Simulation summary

Task: estimate the r2SCAN meta-GGA result for hexagonal Lu$_{8}$CoIn$_{3}$ (P6$_{3}$mc).
Answer: 5d orbital population per Lu atom (occupied states) 2.1, mean energy of the filled lutetium 5d states measured from the Fermi level -1.70 eV, 4f orbital population per Lu atom (occupied states) 14, mean energy of the filled lutetium 4f states measured from the Fermi level -5.08 eV, 3d orbital population per Co atom (occupied states) 7.9 and mean energy of the filled cobalt 3d states measured from the Fermi level -1.58 eV

Q: What does r2SCAN meta-GGA give for trigonal La$_{4}$Pt$_{2}$Au$_{3}$ (P-3m1)?
A: The shear modulus is 18.9 GPa, the E is 52.1 GPa, the Poisson's ratio is 0.38, the D$_{calc}$ is 11.5 g/cc, the bulk modulus is 62.3 GPa and the universal anisotropy index A^U is 1.2.

Q: What does r2SCAN meta-GGA give for tetragonal Rh$_{3}$In (I4/mmm) (remark: metallic, and in good metals electrons carry most of the heat)?
A: The Wiedemann–Franz electronic thermal conductivity at 300 K is 15 W m⁻¹ K⁻¹, the bulk-to-shear modulus ratio is 2.49, the longitudinal wave velocity is 5.33 km/s, the transverse wave speed c$_{T}$ is 2.73 km/s, the average elastic wave velocity v$_{m}$ is 3.05 km/s, the characteristic Debye temperature Θ is 368 K and the minimal lattice thermal conductivity (k$_{min}$) is 0.98 W m⁻¹ K⁻¹.

Q: What does r2SCAN meta-GGA give for Ba2HfIrO6 (R-3m)?
A: The ⟨V$_{Bader}$⟩(Ba) is 22.6 Å^3, the ⟨V$_{Bader}$⟩(Hf) is 9.8 Å^3, the ⟨V$_{Bader}$⟩(Ir) is 11.8 Å^3 and the ⟨V$_{Bader}$⟩(O) is 13.0 Å^3.